{"formula": "monoclinic CdGa2Se2S2", "sg": "C2", "xc": "r²SCAN", "bulk modulus [GPa]": 41}
{"formula": "orthorhombic SrTm2O4", "sg": "Pnma", "xc": "derived from a search for surface states (r²SCAN)", "remark": "4f levels left out", "share of the crystal's semilocal gap that the face keeps [%]": 79}
{"formula": "YPdGa5", "sg": "P4/mmm", "xc": "r²SCAN", "magnetic moment [μB per atom]": 0.0}
{"formula": "triclinic Ca2Bi10O17", "sg": "P1", "xc": "r²SCAN+rVV10", "exfoliation energy [meV/Å²]": 25.4}
{"formula": "monoclinic Pd8AgAu2 (112) surface", "sg": "C2/m", "xc": "r²SCAN", "work function [eV]": 5.2}
{"formula": "cubic ordered Ge0.125Si0.875", "sg": "P-43m", "xc": "r²SCAN", "bulk modulus [GPa]": 94}
{"formula": "cubic Pd6CuTe (100) surface", "sg": "Fm-3m", "xc": "r²SCAN", "surface energy [J/m²]": 1.2}
{"formula": "triclinic Zn15SnSi8O32", "sg": "P1", "xc": "r²SCANh", "calculated band gap [eV]": 2.4}
{"formula": "orthorhombic RbCuSe4 (013) surface", "sg": "P212121", "xc": "r²SCAN+rVV10", "surface energy [J/m²]": 0.3}
{"formula": "YWB4", "sg": "Pbam", "xc": "r²SCAN+rVV10", "shear modulus [GPa]": 209, "Young's modulus [GPa]": 482}
{"formula": "monoclinic Li3CrV2O6", "sg": "C2/m", "xc": "r²SCAN", "magnetic moment [μB per atom]": 0.0}
{"formula": "w-indium nitride", "xc": "the study of doping limits (r²SCAN, against HSE06's band edges)", "n-type doping limit below the conduction-band bottom [eV]": -2.89, "p-type doping limit above the valence-band top [eV]": 0.07}
{"formula": "LiVN2", "sg": "Pna21", "xc": "r²SCAN", "density [g/cm³]": 3.19, "energy above competing phases [meV/atom]": -1, "cohesive energy [eV/atom]": 4.97}
{"formula": "K2NiF4-type distrontium ruthenate", "case": "face: (0 0 1)", "xc": "GGA-PBEsol", "mean surface energy of the equilibrium shape [J/m²]": 0.98, "share of the equilibrium shape on its main form of face [%]": 53, "flatness of the equilibrium shape": 1.32, "elongation of the equilibrium shape": 1, "sphericity of the equilibrium shape": 0.88, "formation energy of a 5 nm particle [eV per atom]": -2.083}
{"formula": "hexagonal Sc3Au2Hg3", "sg": "P-62m", "xc": "r²SCAN", "shear modulus [GPa]": 24, "Young's modulus [GPa]": 65}
{"formula": "orthorhombic Y3AgN (130) surface", "sg": "Imma", "xc": "r²SCAN", "surface energy [J/m²]": 1.3}
{"formula": "monoclinic HgS2O7 (12-1) surface", "sg": "P21/c", "xc": "r²SCAN", "surface energy [J/m²]": 0.2}
{"formula": "SrO2", "sg": "I4/mmm", "xc": "r²SCAN", "electronic permittivity by r2SCAN": 3.10}
{"formula": "monoclinic Zr2NiGe2", "sg": "C2/m", "xc": "DFT-LDA", "bulk modulus [GPa]": 164}
{"formula": "TiGe2O6", "sg": "C2/c", "xc": "r²SCAN+rVV10, from the elastic constants", "longitudinal sound speed of a polycrystal [km/s]": 6.36, "shear sound speed of a polycrystal [km/s]": 3.60, "Debye temperature from the elastic constants [K]": 509}
{"formula": "orthorhombic Th3B2N3", "sg": "Cmmm", "case": "neutral missing nitrogen atom, N-rich", "xc": "r²SCAN", "formation energy [eV]": 4.1}
{"formula": "Mg23HgZn8Te32", "sg": "P-42m", "xc": "HSEsol", "volume [Å³ per atom]": 32}
{"formula": "monoclinic cobalt diantimonide", "xc": "r²SCAN", "magnetic moment [μB per atom]": 0.0}
{"formula": "beta-NaFeO2-type magnesium silicon nitride", "case": "helium at an interstitial site", "xc": "r²SCAN", "binding energy of one added He atom [eV]": -1.69, "volume that one added He atom takes up [Å³]": 3.2, "change of the cell's net moment with one He atom added [μB]": 0.00}